formula; symmetry; system; functional; remark; result
NH2/NH-terminated β-Si3N4(0001) (6.0 and 6.0 nm⁻², respectively); -; "etch step (*N)2TiF2 + HF(g) + H2O(g) → (*N)TiF3 + *NH + H2O(g) (HF breaking the Ti-N back bond, with H2O as the proton's relay; once the site has reacted with 1 HF; Ti in place of the reacting Si atom; the site also has a dative bond to *NH2), 1.50 nm² cell"; HSE06-D3(BJ)//r2SCAN+rVV10; r2SCAN+rVV10 missed its lab check on barriers; "E(TS) − E(adsorbed state) 0.92 eV; transition state energy with respect to the separated reactants -0.38 eV; E_a,reverse relative to an intermediate 0.88 eV"
(100)-oriented orthorhombic Hf0.5Zr0.5O2 on amorphous SiO2; -; "Zr atom (bonded to 6 O at 2.10 to 2.30 Å and 1 Cl at 2.42 Å; bonded to the added Cl; 1.7 Å into the orthorhombic Hf0.5Zr0.5O2 from the interface) at an O vacancy with added Cl (charge 0; spin moment 1 μB; 0.6 Å into the orthorhombic Hf0.5Zr0.5O2 from the interface) in a stack"; HSE06 ΔSCF; "atoms' shifts narrowly missed their lab check; one small model of the interface; the alloy is an ordered stand-in; the mean of any spin-split line"; Zr 3d CLS vs. the same atom with the defect absent -1.71 eV
amorphous indium gallium zinc oxide with an atomic ratio of In:Ga:Zn = 1:3:6; -; "O atom (bonded to 3 In and 1 Zn; 3.84 Å from the defect) at an O vacancy holding one H (charge +1; as H on metal; the missing O was bonded to 1 Ga and 3 Zn; nearest metals Zn at 1.7 Å, Zn at 2.1 Å, Ga at 2.7 Å, Zn at 2.7 Å and Ga at 3.5 Å)"; LAK on r2SCAN geometries; "such values missed their lab check; a learned potential made the glass"; ¹⁷O quadrupole coupling C_Q (eQV_zz/h) 4.28 MHz
the reaction HCOOH* → CHOH* + O* on Ru(10-15) precovered with 1.8 acac per nm²; -; 1.69 nm² cell, acac: acetylacetonate; r2SCAN+rVV10//rev-vdW-DF2; "the same calculation in rev-vdW-DF2 missed its lab check on clean surfaces' barriers; the barrier may be far too high, as the path may not begin at the reactant's lowest pose; the barrier may be too low, as DFT didn't follow the whole path"; "barrier height from the adsorbed reactant to the transition state 0.85 eV; reverse activation barrier from the separately adsorbed products 1.56 eV"
monoclinic ZrO2; P21/c; Nb on Zr's site next to a vacancy of O, charge 0, spin 1/2, on the O site with 4 Zr at a mean 2.21 Å, about C1 symmetry, nucleus: Zr with 6 O at 2.07 to 2.22 Å, 3.39 Å from the atom with the most spin; PBEsol on HSE06 geometries; -; spin density integrated over the atom's Voronoi cell 0.021 electrons
amorphous In-Zn oxide (In:Zn = 5:1); -; "O atom (bonded to 3 In; to 4 In without the defect; 3.79 Å from the defect) at an O vacancy holding two H (charge 0; as two H on metals; the missing O was bonded to 3 In; nearest metals In at 2.0 Å, In at 2.1 Å, In at 2.2 Å, In at 3.3 Å and Zn at 3.3 Å)"; DFT-r2SCAN; "not checked against measurements; a learned potential made the glass; with the core hole its sign may differ"; "initial-state ΔBE(O 1s) vs. the O mean in the defect-free film 0.04 eV; initial-state O 1s core-level binding energy shift relative to the same atom in the defect-free structure -0.17 eV"
a-Ga-Zn-O (Ga:Zn = 1:2) containing an H_i defect; -; 156-atom sample no. 5, Fermi level at the conduction band minimum, against ½H2; DFT-r2SCAN; "a learned potential made the glass; the activation energy is too high, to judge by measurements"; E_f + E_m (lowest formation energy, long-range migration barrier), q = +1 0.51 eV
clean TiN(100); -; "surface Ti atom (bonded to 5 N, and to Cl of the adsorbate; 0.1 Å above the adsorbate-free surface's top heavy atom) beside the adsorbed product of the step TiCl4 → TiCl3* + Cl*, coverage 0.86 per nm²"; RPBE ΔSCF on r2SCAN+rVV10 geometries; "its lab check passed, but had no case like this; not fully relaxed in its magnetic state; its calibration, in a metal, may not carry over; the product may have lower forms"; Ti 2p3/2 binding energy (referenced to the Fermi level, calibrated to one measured line) 455.26 eV
tungsten; Im-3m, cubic; germanium atoms randomly occupying tungsten lattice sites, 12.0 per 100 lattice sites, atoms at rest, averaged over directions; r2SCAN + Kubo-Greenwood on PBEsol geometries; spin-orbit coupling, which is left out, would probably raise it; "residual resistivity ρ_0 123 μΩ-cm; concentration-normalised residual resistivity of the defects 10 μΩ cm per % of sites"
amorphous In-Zn oxide (In:Zn = 2:1); -; "In atom (bonded to 5 O and 1 H; to 6 O without the defect; 1.90 Å from the defect) at an O vacancy with one H 3.8 Å away (charge -1; as H on metal; the missing O was bonded to 3 In and 1 Zn; the metals nearest to the vacant site are Zn at 1.8 Å, In at 1.8 Å, In at 2.2 Å, Zn at 2.9 Å and In at 3.2 Å)"; DFT-r2SCAN; "such values missed their lab check, which had only other elements; a learned potential made the glass; it may ionize in a larger cell; metals trap two of the electrons, and in HSE06 such forms are almost never as stable as charge +1"; "quadrupole coupling constant C_Q of ¹¹⁵In 123 MHz; asymmetry η_Q of the quadrupole coupling tensor 0.55"
one additional N atom incorporated in an amorphous Ru72B28 matrix; -; in one cell, at the most stable site, with nearby atoms Ru 1.95, Ru 1.99, Ru 1.99, Ru 2.02, Ru 2.15 Å away; DFT-r2SCAN; "a most stable site has a host atom moved to another place, and a lower one may have been missed; a learned potential made the glass"; "nitrogen vibrational wavenumber in the fixed host (lowest of three modes) 456 cm-1; frozen-host N vibrational frequency ν_2 (second of three in ascending order) 538 cm-1; ν_max of the three N modes (host fixed) 665 cm-1"
first transition state in the aqueous cleavage of the Si-N bond of Si(CH3)2(NH2)-NHSiH3 (a cluster model of SiCN) by HO2⁻ (keeping its O-O bond); -; "3 further explicit waters, etchant at 1 mol/L, associative path; at this point: Si-O forms"; ωB97M-V/SMD//B3LYP-D4; -; "Wiberg bond index of the Si–N bond to the leaving group 0.65; charge of the central Si in Knizia's intrinsic atomic orbital scheme 1.56 e; IAO atomic charge on the departing N atom -1.16 e; Wiberg bond index of the forming Si–O bond 0.18"
P diffusion in bulk Cu; -; -; DFT-PBEsol; the same calculation in r2SCAN missed its lab check; activation energy for diffusion (including any defect formation energy) 1.64 eV
the reaction RhCl(PF3)2* → Rh(PF3)2* + Cl* on Rh(211) precovered with 5.6 Al per nm²; -; 1.78 nm² cell; rev-vdW-DF2; -; "Rh-Cl bond length in the transition state (breaking bond) 3.01 Å; imaginary frequency of the transition state (magnitude, rigid slab) 29 cm-1; transition-state net Bader charge of the adsorbate -1.26 e; zero-point energy correction to the forward activation energy -0.01 eV"
beta-gallium oxide; -; C-for-O substitution complexed with an O-site vacancy, on the O site with 4 Ga neighbours at a mean 2.01 Å and the O site with 3 Ga neighbours at a mean 1.87 Å, net spin 0 μB at charge +2 and 1 μB at charge +1, in a metastable form at charge +1; DFT-HSE06; "one charge is never the lowest (negative U); the host also self-traps holes; such energies were too low in their lab check"; vertical photoluminescence energy for hole capture at charge +1 1.19 eV
gaseous GeH2(OMe2); -; name: (dimethyl ether)dihydridogermanium; G0W0@ωB97X-D3(BJ)//ωB97X-D3(BJ); not checked against measurements; "ionization energy of occupied level 11, counted from the highest, degenerate levels grouped 22.4 eV; ionization energy of occupied level 12, counted from the highest, degenerate levels grouped 24.5 eV; ionization energy of occupied level 13, counted from the highest, degenerate levels grouped 33.2 eV"